With DSH, we obtain for tetragonal ordered K$_{0.5}$Rb$_{0.5}$NaSe (P4mm) a calculated minimum vertical band gap of 3.971 eV.